Rh2Pt8Ag (C2/m); r2SCAN; states at the Fermi level per eV per atom of its element (Rh 4d) 1.79; states at the Fermi level per eV per atom of its element (Pt 5d) 1.17; states at the Fermi level per eV per atom of its element (Ag 4d) 0.19